Q: What does GFN1-xTB (tight binding) give for In2Al2NP3 (Amm2, orthorhombic) (-3% biaxial strain parallel to (001))?
A: The V/N is 21 Å3/atom.

Task: estimate the DFT-LDA result for Na3InI2Cl4 (P-1, triclinic) ((001) biaxial strain, ε∥ = +3%, ε⊥ = 0).
Answer: theoretical Eg 1.8 eV

Task: estimate the PET-OMAD-S (machine-learned potential) result for Mg4Sn3GeAs8 (P1, triclinic).
Answer: V/N 27 Å3/atom

Q: What does HSE give for GaAlN2 (P4/mmm) (remark: without LO-TO splitting)?
A: The highest Γ-point phonon frequency is 680 cm-1.

Q: What does WC give for CrMoRu (Imma, orthorhombic)?
A: The density of electronic states g(E) within roughly 0.4 eV on either side of the Fermi level is 0.792 states/eV per atom.

Q: What does MACE-MPA-0 (machine-learned potential) give for YCu6Sb (P4/mmm, tetragonal) (remark: doubtful: the cell is unstable against strain in DFT)?
A: The C44 is 24.34 GPa, the VRH Poisson's ratio is 0.442, the longitudinal wave velocity of the polycrystalline aggregate is 3.612 km s⁻¹, the transverse elastic wave velocity in the polycrystal is 1.166 km s⁻¹ and the θD from the mean sound velocity is 158.8 K.

Q: What does HSE give for LaGeN2F (Cmcm, orthorhombic) (ε_[100] = -1.6%, uniaxial)?
A: The lowest ω_opt(Γ) (< 0 if imaginary) is 57.01 cm-1.

Task: estimate the GGA-PBEsol result for BaCdOSe (P63mc) (-0.75% biaxial strain in the (0001) plane).
Answer: lowest ω_opt(Γ) (< 0 if imaginary) 40.67 cm-1, mean high-frequency relative permittivity 5.678, directionally averaged long-wavelength refractive index 2.383 and extraordinary minus ordinary refractive index -0.279

Task: estimate the OFR2 result for ScGa4AlN6 (P3m1, trigonal).
Answer: theoretical Eg 2.0 eV

Q: What does HISS give for Rb2NaCaF6 (Fm-3m, cubic) (at a pressure of 12 GPa)?
A: The V/N is 14 Å3/atom.

Q: What does PET-OMat-S (machine-learned potential) give for SnSi3 (Pmma) (-1% uniaxial strain along [001])?
A: The V/N is 24 Å3/atom.

Q: What does GGA-PBEsol give for Sc2YN3 (P-3m1, trigonal)?
A: The C33 is 399.8 GPa, the C44 is 147.8 GPa, the VRH Poisson's ratio is 0.200, the longitudinal wave velocity of the polycrystalline aggregate is 8.825 km s⁻¹, the transverse elastic wave velocity in the polycrystal is 5.403 km s⁻¹ and the θD from the mean sound velocity is 771.4 K.

Q: What does GGA-PBEsol give for HfTi2GeO8 (Cmmm, orthorhombic)?
A: The theoretical Eg is 1.8 eV.

Task: estimate the HSE result for NbPtAl2 (P4/mmm) (-1.5% uniaxial strain along [001]).
Answer: theoretical Eg 0.0 eV

Task: estimate the SevenNet-0 (machine-learned potential) result for TaNb3Co4Ge4 (P-43m).
Answer: E_f -0.4 eV atom⁻¹

Q: What does PET-MAD-S 1.6 (machine-learned potential) give for Lu2GaTe (R-3m, rhombohedral)?
A: The B0 is 59 GPa.

Task: estimate the optB88-vdW result for ScRuCo2C (P4/mmm, tetragonal) (-1% biaxial strain parallel to (001)).
Answer: theoretical Eg 0.0 eV

Task: estimate the GGA-PBEsol result for NbTiGe (I4/mmm, tetragonal).
Answer: E_f -0.6 eV atom⁻¹

Q: What does HSE give for delafossite copper gallium oxide (R-3m, rhombohedral) (-0.5% biaxial strain parallel to (10-10))?
A: The lowest ω_opt(Γ) (< 0 if imaginary) is 129.4 cm-1.

Q: What does GGA-PBEsol give for CaCdH2O2F2 (Pm, monoclinic)?
A: The GH is 27.07 GPa, the Young's modulus E in the Hill approximation is 72.58 GPa, the highest phonon frequency at q = 0 for the cell used in the calculation is 3368 cm-1, the energy relative to the composition-weighted average of CaHOF and CdHOF in their Pmn21 forms is -0.987 meV atom⁻¹, the VRH Poisson's ratio is 0.341 and the longitudinal wave velocity of the polycrystalline aggregate is 5.293 km s⁻¹.

Q: What does r²SCAN give for Sr2ScO3Cl (P4/nmm) (+3% uniaxial strain along [110])?
A: The average strain perpendicular to the loading direction is -0.682 %.

Task: estimate the GGA-PBEsol result for LaAgMo2O8 (silver lanthanum molybdate) (I-4, tetragonal) (at a pressure of 5 GPa).
Answer: V/N 13 Å3/atom

Q: What does WC give for SnGe2O6 (P-31m)?
A: The V/N is 10 Å3/atom.

Q: What does Hartree-Fock give for Ca2AlNbO6 (I4/m, tetragonal) (cell parameters taken from Sr2AlNbO6) (remark: without LO-TO splitting)?
A: The highest Γ-point phonon frequency is 884 cm-1.